formula; space group; system; theory; remark; result
alpha-Ti; -; point defect O_{i}, at the energy minimum of the migration path; r2SCAN meta-GGA; the same calculation in PBEsol missed its lab check; relaxation volume 3.5 Å³
HfO2; Pca21; nearest-neighbor N_{O}–V_{O} pair, at the energy minimum of the migration path; DFT (PBEsol); "a rival form or path lies close; not checked against measurements"; "relaxation volume (charge +1, Fermi level at the valence band top) 1.4 Å³; relaxation volume (charge +1, Fermi level at the conduction band bottom) 3.2 Å³"
Si; -; nearest-neighbor Al_{Si}–Ga_{Si} pair, lowest-energy structure taken separately for each charge; DD-r2SCAN; the pair may not be bound; "relaxation volume (charge -2, Fermi level at the valence band top) 8.0 Å³; relaxation volume (charge -2, Fermi level at the conduction band bottom) 13.4 Å³; slope of the formation energy with tensile biaxial strain in the (001) plane (charge -2, Fermi level at the valence band top) -62 meV/%; slope of the formation energy with tensile strain under uniaxial stress along [110] (charge -2, Fermi level at the valence band top, minimum over orientations) -30 meV/%; slope of the formation energy with tensile strain under uniaxial stress along [110] (charge -2, Fermi level at the valence band top, maximum over orientations) -29 meV/%"
cubic diamond (C); -; point defect Ti_{C}, lowest-energy structure taken separately for each charge; r2SCAN meta-GGA; -; "relaxation volume (charge 0) 11.4 Å³; slope of the formation energy with tensile biaxial strain in the (001) plane (charge 0) -573 meV/%; slope of the formation energy with tensile strain under uniaxial stress along [110] (charge 0, minimum over orientations) -387 meV/%; slope of the formation energy with tensile strain under uniaxial stress along [110] (charge 0, maximum over orientations) -179 meV/%"
ordered Hf0.5Zr0.5O2; Pc; nearest-neighbor C_{O}–F_{O} pair, ordered alloy, ground-state structure in each charge state; HSE06 hybrid DFT; not checked against measurements; "relaxation volume (charge -1, Fermi level at the valence band top) 7.0 Å³; relaxation volume (charge -1, Fermi level at the conduction band bottom) 5.2 Å³; slope of the formation energy with tensile biaxial strain in the (001) plane (charge -1, Fermi level at the valence band top) -99 meV/%; slope of the formation energy with tensile strain under uniaxial stress along [100] (charge -1, Fermi level at the valence band top) 7 meV/%"
4H-SiC; P63mc; B on Si's site next to B on Si's site, in its lowest form at each charge; HSE06 hybrid DFT; "the pair may not be bound; not checked against measurements"; "relaxation volume (charge -2, Fermi level at the valence band top) -12.1 Å³; relaxation volume (charge -2, Fermi level at the conduction band bottom) -12.8 Å³; slope of the formation energy with tensile biaxial strain in the (001) plane (charge -2, Fermi level at the valence band top) 385 meV/%; slope of the formation energy with tensile strain under uniaxial stress along [100] (charge -2, Fermi level at the valence band top, minimum over orientations) 149 meV/%; slope of the formation energy with tensile strain under uniaxial stress along [100] (charge -2, Fermi level at the valence band top, maximum over orientations) 154 meV/%"
GaN; -; nearest-neighbor La_{Ga}–V_{Ga} pair, at the energy minimum of the migration path; r2SCAN meta-GGA; "a rival form or path lies close; not checked against measurements"; "relaxation volume (charge -3, Fermi level at the valence band top) 16.7 Å³; relaxation volume (charge -3, Fermi level at the conduction band bottom) -0.4 Å³"
α-quartz SiO2; -; point defect Li_{i}, at the energy minimum of the migration path; r2SCAN meta-GGA; not checked against measurements; "relaxation volume (charge +1, Fermi level at the valence band top) 4.9 Å³; relaxation volume (charge +1, Fermi level at the conduction band bottom) 19.8 Å³"
monoclinic ZrO2; P21/c; Ir on Zr's site, in its lowest form at each charge; HSE06 hybrid DFT; not checked against measurements; "relaxation volume (charge -1, Fermi level at the valence band top) -0.2 Å³; relaxation volume (charge -1, Fermi level at the conduction band bottom) 0.3 Å³; slope of the formation energy with tensile biaxial strain in the (001) plane (charge -1, Fermi level at the valence band top) 22 meV/%; slope of the formation energy with tensile strain under uniaxial stress along [100] (charge -1, Fermi level at the valence band top) -43 meV/%"
α-MoSi2; -; point defect Au_{Mo}; RPBE; not checked against measurements; "relaxation volume 7.0 Å³; slope of the formation energy with tensile biaxial strain in the (001) plane -194 meV/%; slope of the formation energy with tensile strain under uniaxial stress along [100] -73 meV/%"
cubic Y2O3; Ia-3; nearest-neighbor Cl_{O}–V_{O} pair, at the energy minimum of the migration path; HSE06 hybrid DFT; "a rival form or path lies close; not checked against measurements"; "relaxation volume (charge +3, Fermi level at the valence band top) 14.1 Å³; relaxation volume (charge +3, Fermi level at the conduction band bottom) 28.0 Å³"
Co; Fm-3m; Ir on Co's site; DFT (PBEsol); the same calculation in RPBE missed its lab check; "relaxation volume 4.9 Å³; slope of the formation energy with tensile biaxial strain in the (111) plane -106 meV/%; slope of the formation energy with tensile strain under uniaxial stress along [100] -20 meV/%"
AlN; -; point defect Na_{Al}, lowest-energy structure taken separately for each charge; r2SCAN meta-GGA; not checked against measurements; "relaxation volume (charge -1, Fermi level at the valence band top) 9.5 Å³; relaxation volume (charge -1, Fermi level at the conduction band bottom) 2.8 Å³; slope of the formation energy with tensile biaxial strain in the (001) plane (charge -1, Fermi level at the valence band top) -302 meV/%; slope of the formation energy with tensile strain under uniaxial stress along [100] (charge -1, Fermi level at the valence band top, minimum over orientations) -123 meV/%; slope of the formation energy with tensile strain under uniaxial stress along [100] (charge -1, Fermi level at the valence band top, maximum over orientations) -100 meV/%"
theta-Al2O3; C2/m; Ga on Al's site next to a vacancy of Al, in the lowest form on its migration path; HSE06 hybrid DFT; "a rival form or path lies close; not checked against measurements"; "relaxation volume (charge -3, Fermi level at the valence band top) 4.9 Å³; relaxation volume (charge -3, Fermi level at the conduction band bottom) -16.9 Å³"
Al3Cu2; P-3m1; point defect V_{Cu}; r2SCAN meta-GGA; -; relaxation volume (135-site supercell) -5.4 Å³
Ag; -; point defect Ir_{Ag}; DFT (PBEsol); this method missed its lab check; "relaxation volume -3.6 Å³; slope of the formation energy with tensile biaxial strain in the (111) plane 30 meV/%; slope of the formation energy with tensile strain under uniaxial stress along [100] 4 meV/%"
Al2Cu; I4/mcm; point defect Re_{Al}; r2SCAN meta-GGA; -; "relaxation volume (192-site supercell) -4.8 Å³; distance from the defect atom to the nearest Al atom 2.50 Å; displacement of the Re defect atom from the center of its site 0.32 Å; Bader charge of the Re defect atom -1.85 e"
AlRu; Pm-3m; N bound to the Ru vacancy, N with 2 Al and 3 Ru neighbors; r2SCAN meta-GGA; rough, from a coarse k-mesh; relaxation volume 5.5 Å³
ZnGaInO4; P2/m; nearest-neighbor Sn_{Ga}–V_{O} pair, ordered cation arrangement, most stable geometry at each charge q; DD-r2SCAN; not checked against measurements; "relaxation volume (charge +1, Fermi level at the valence band top) 4.3 Å³; relaxation volume (charge +1, Fermi level at the conduction band bottom) 7.9 Å³; slope of the formation energy with tensile biaxial strain in the (001) plane (charge +1, Fermi level at the valence band top) 129 meV/%; slope of the formation energy with tensile strain under uniaxial stress along [100] (charge +1, Fermi level at the valence band top) 37 meV/%"
Al; Fm-3m; point defect V_{Al}; r2SCAN meta-GGA; -; "relaxation volume (216-site supercell) -3.8 Å³; distance from the vacant site to the nearest Al atom 2.79 Å"
rhombohedral AlLaO3; -; point defect H_{i}, at the energy minimum of the migration path; HSE06 hybrid DFT; "rough, as the host's stress is far from linear; a rival form or path lies close; not checked against measurements"; "relaxation volume (charge -1, Fermi level at the valence band top) 6.3 Å³; relaxation volume (charge -1, Fermi level at the conduction band bottom) 7.7 Å³"
C54 TiSi2; Fddd; nearest-neighbor In_{Ti}–V_{Ti} pair, at the energy minimum of the migration path; r2SCAN meta-GGA; "a rival form or path lies close; not checked against measurements"; relaxation volume 7.6 Å³
W; Pm-3n; point defect F_{i}, ground-state configuration, F adjacent to 5 W; r2SCAN meta-GGA; rough, from a coarse k-mesh; relaxation volume 8.5 Å³
tetragonal rutile SnO2; -; point defect Mn_{i}, at the energy minimum of the migration path; HSE06 hybrid DFT; not checked against measurements; "relaxation volume (charge +3, Fermi level at the valence band top) 10.7 Å³; relaxation volume (charge +3, Fermi level at the conduction band bottom) 37.2 Å³"